We ran r2SCAN on Co₄Cu₃Ni (Immm) and found that its mass density is 9.082 g/cm^3, its mean nearest-neighbour distance is 2.444 Å, its cell length a is 3.576 Å, its b is 3.636 Å, its unit-cell edge length c is 13.64 Å and its average of the 12 shortest interatomic distances from the Cu site is 2.509 Å.
We ran r2SCAN on Ru₂CuAl₆ (C2/m) (C2/m ordering) and found that its mass density is 4.800 g/cm^3, its mean nearest-neighbour distance is 2.505 Å, its cell length a is 7.112 Å, its b is 12.32 Å, its unit-cell edge length c is 7.150 Å and its lattice angle β of the conventional cell is 109.2 °.
We ran r2SCAN on Sc₅BSn₃ (P6₃/mcm) and found that its mass density is 5.163 g/cm^3, its mean nearest-neighbour distance is 2.744 Å, its cell length a is 8.533 Å, its unit-cell edge length c is 6.036 Å and its average first-shell bond length around the Sc site is 2.851 Å.
We ran r2SCAN on Hf₄Fe₄Au₂Rh₂AlIn₃ (Fmm2) and found that its mass density is 11.96 g/cm^3, its mean nearest-neighbour distance is 2.717 Å, its cell length a is 9.031 Å, its b is 9.051 Å, its unit-cell edge length c is 12.96 Å and its average of the 14 shortest interatomic distances from the Au site is 2.987 Å.
When Pt₃FeNi₄ (Pmm2) is calculated with PBEsol, the mass density is 14.58 g/cm^3, the mean nearest-neighbour distance is 2.504 Å, the cell length a is 2.641 Å, the b is 3.584 Å, the unit-cell edge length c is 10.54 Å and the average of the 12 shortest interatomic distances from the Fe site is 2.610 Å.
When Hf₃Te₄ (R3̄m) is calculated with rev-vdW-DF2, the mass density is 9.411 g/cm^3, the mean nearest-neighbour distance is 2.886 Å and the average of the 6 shortest interatomic distances from the Hf site is 2.920 Å.
We ran r2SCAN on Ca₂Ir₂In (Immm) and found that its mass density is 8.709 g/cm^3, its mean nearest-neighbour distance is 2.769 Å, its cell length a is 4.304 Å, its b is 5.840 Å, its unit-cell edge length c is 8.792 Å and its average of the 4 shortest interatomic distances from the In site is 2.725 Å.
We ran r2SCAN on In₂GaP₃ (Immm) and found that its mass density is 5.582 g/cm^3, its mean nearest-neighbour distance is 2.644 Å, its cell length a is 3.783 Å, its b is 5.403 Å, its unit-cell edge length c is 11.42 Å and its average of the 6 shortest interatomic distances from the P site is 2.691 Å.
When cubic Laves phase erbium dialuminide ((001)-plane biaxial strain: +0.8%) is calculated with PBEsol, the mass density is 6.158 g/cm^3, the mean nearest-neighbour distance is 2.915 Å, the distance from erbium to the closest atom in its first coordination shell is 3.227 Å, the distance from erbium to the furthest atom in its first coordination sphere is 3.384 Å and the perpendicular strain ε⊥ along the (001) normal is -0.233 %. Measurements on unstrained ErAl2 (Fd-3m) find a density of 6.203 g/cm³ (X-ray density).
When CuIrCoSn (F4̄3m) is calculated with PBEsol, the mass density is 13.04 g/cm^3, the mean nearest-neighbour distance is 2.617 Å, the cell length a is 6.044 Å and the average of the 8 shortest interatomic distances from the Cu site is 2.617 Å.
When K₂TiPoO₆ (Fm3̄m) is calculated with r2SCAN, the mass density is 5.554 g/cm^3, the mean nearest-neighbour distance is 2.150 Å, the cell length a is 8.018 Å and the average of the 6 shortest interatomic distances from the Ti site is 1.970 Å.
When Ruddlesden-Popper Sr₂MoO₄ is calculated with r2SCAN, the mass density is 5.652 g/cm^3, the mean nearest-neighbour distance is 2.135 Å, the cell length a is 3.899 Å, the unit-cell edge length c is 12.96 Å and the average of the 6 shortest interatomic distances from the Mo site is 2.004 Å. As measured, it has a = 3.92, c = 12.84 Å (K2MgF4 type).
We ran HSE06 on SrCaO2 (P-3m1) (P-3m1 order with 38% unlike pairs) and found that its mass density is 4.336 g/cm^3, its mean nearest-neighbour distance is 2.471 Å, its cell length a is 3.427 Å and its unit-cell edge length c is 24.05 Å.
We ran PBEsol on NaLi3O4 (P1) (P1 order) (remark: doubtful: the cells may differ in a second way, such as a distortion that only some of them made, so their differences needn't come from the stated change) and found that its mass density is 2.233 g/cm^3 and its mean nearest-neighbour distance is 1.764 Å.
We ran r2SCAN+D3(BJ) on Ti4GeSSe9 (Cm) and found that its mass density is 5.090 g/cm^3, its mean nearest-neighbour distance is 2.509 Å, its cell length a is 22.09 Å, its b is 3.515 Å, its unit-cell edge length c is 8.676 Å and its lattice angle β of the conventional cell is 102.8 °.
When CaLaIrPt (Amm2) is calculated with PBEsol, the mass density is 10.35 g/cm^3, the mean nearest-neighbour distance is 2.839 Å, the cell length a is 4.175 Å, the b is 3.984 Å, the unit-cell edge length c is 10.93 Å and the average of the 2 shortest interatomic distances from the Pt site is 2.710 Å.
We ran PBEsol on Fe₂MnNi₄ (Imm2) (remark: doubtful) and found that its mass density is 9.011 g/cm^3, its mean nearest-neighbour distance is 2.449 Å, its cell length a is 2.456 Å, its b is 3.504 Å, its unit-cell edge length c is 17.19 Å and its average of the 12 shortest interatomic distances from the Mn site is 2.462 Å.
We ran HSE06 on Cs₂Mg₂Zn₆As₃P₃ (C2) (C2 ordered phase, 67% dissimilar pairs) and found that its mass density is 4.521 g/cm^3, its mean nearest-neighbour distance is 2.632 Å, its cell length a is 8.328 Å, its b is 21.25 Å, its unit-cell edge length c is 5.950 Å and its lattice angle β of the conventional cell is 134.4 °.
When HfMn₂As₂ (I4/mmm) is calculated with r2SCAN, the mass density is 9.867 g/cm^3, the mean nearest-neighbour distance is 2.430 Å, the cell length a is 3.991 Å, the unit-cell edge length c is 9.258 Å and the average of the 5 shortest interatomic distances from the As site is 2.309 Å.
We ran r2SCAN+D3(BJ) on TaMo₃SSe₇ (Pm) and found that its mass density is 7.119 g/cm^3, its mean nearest-neighbour distance is 2.507 Å, its cell length a is 5.765 Å, its b is 3.327 Å, its unit-cell edge length c is 12.81 Å and its lattice angle β of the conventional cell is 90.14 °.
We ran r2SCAN on NiMoSb2 (P63/mmc) and found that its mass density is 8.856 g/cm^3, its mean nearest-neighbour distance is 2.609 Å, its cell length a is 3.777 Å, its unit-cell edge length c is 12.08 Å and its average of the 8 shortest interatomic distances from the Mo site is 2.819 Å.
We ran r2SCAN on Sc₈B₂N₂Se₃S (C2/m) and found that its mass density is 4.308 g/cm^3, its mean nearest-neighbour distance is 2.451 Å, its cell length a is 12.25 Å, its b is 7.010 Å, its unit-cell edge length c is 7.339 Å and its lattice angle β of the conventional cell is 123.9 °.
We ran r2SCAN on Cu3I2ClBr6 (C2/m) and found that its mass density is 4.812 g/cm^3, its mean nearest-neighbour distance is 2.534 Å, its cell length a is 7.414 Å, its b is 11.15 Å, its unit-cell edge length c is 8.809 Å and its lattice angle β of the conventional cell is 114.6 °.
We ran r2SCAN on Nb3Ta2Mo2 (R-3m) and found that its mass density is 11.47 g/cm^3, its mean nearest-neighbour distance is 2.742 Å, its cell length a is 4.608 Å, its unit-cell edge length c is 19.67 Å and its average of the 14 shortest interatomic distances from the Ta site is 3.007 Å.